Simulation summary

GGA-PBEsol run on Fe₂Ni₃Pt (P4/mmm, No. 123) finished: elastic stiffness constant C13 = 181.3 GPa, elastic stiffness constant C33 = 299.3 GPa, elastic stiffness constant C44 = 127.9 GPa, largest single-site spin moment (m_max) = 2.700 μ_B, VRH Poisson's ratio = 0.311, polycrystalline longitudinal sound velocity = 5.562 km/s
GGA-PBEsol run on NaMg2Cd2P3 (R-3m) finished: elastic stiffness constant C13 = 17.55 GPa, elastic stiffness constant C33 = 55.70 GPa, elastic stiffness constant C44 = 20.89 GPa, VRH Poisson's ratio = 0.247, polycrystalline longitudinal sound velocity = 4.665 km/s, polycrystalline shear wave velocity = 2.703 km/s
r2SCAN meta-GGA run on MgZrGa2 (P4/mmm) finished: elastic stiffness constant C13 = 59.18 GPa, elastic stiffness constant C33 = 187.0 GPa, elastic stiffness constant C44 = 65.35 GPa, VRH Poisson's ratio = 0.218, polycrystalline longitudinal sound velocity = 5.498 km/s, polycrystalline shear wave velocity = 3.301 km/s
GGA-PBEsol run on Sc₂InN (R3̄m, No. 166) finished: elastic stiffness constant C13 = 48.88 GPa, elastic stiffness constant C33 = 209.7 GPa, elastic stiffness constant C44 = 61.09 GPa, direction-averaged ωp = 4.393 eV, ab-plane unscreened plasma frequency = 5.042 eV, unscreened plasma frequency along c = 2.657 eV
r2SCAN meta-GGA run on ordered AlP₀.₈As₀.₂ (I4̄m2, No. 119) finished: elastic stiffness constant C13 = 65.05 GPa, elastic stiffness constant C33 = 133.7 GPa, elastic stiffness constant C44 = 65.58 GPa, VRH Poisson's ratio = 0.258, calculated Vickers hardness (empirical relation) = 7.662 GPa, polycrystalline longitudinal sound velocity = 7.671 km/s
HSE06 hybrid DFT run on Ta₃Ni (P4/mmm, No. 123) finished: elastic stiffness constant C13 = 156.2 GPa, elastic stiffness constant C33 = 274.1 GPa, elastic stiffness constant C44 = 57.30 GPa, VRH Poisson's ratio = 0.380, polycrystalline longitudinal sound velocity = 4.283 km/s, polycrystalline shear wave velocity = 1.886 km/s
HSE06 hybrid DFT run on VMnIn (I4mm) finished: elastic stiffness constant C13 = 114.1 GPa, elastic stiffness constant C33 = 230.9 GPa, elastic stiffness constant C44 = 113.7 GPa, VRH Poisson's ratio = 0.250, polycrystalline longitudinal sound velocity = 6.018 km/s, polycrystalline shear wave velocity = 3.475 km/s
DFT-LDA run on ordered Ga₀.₅Al₀.₅Se (P6̄m2, No. 187) finished: elastic stiffness constant C13 = 11.00 GPa, elastic stiffness constant C33 = 32.45 GPa, elastic stiffness constant C44 = 9.41 GPa, VRH Poisson's ratio = 0.247